Calculated properties

## cubic CdNa2Si (space group F-43m)
PBE results
energy of formation: 0.03 eV per atom

## Hf3Ge3N4O6 (space group Amm2)
LDA results
remark: doubtful: it includes the strain energy of another functional's geometry
energy of formation: -2.04 eV per atom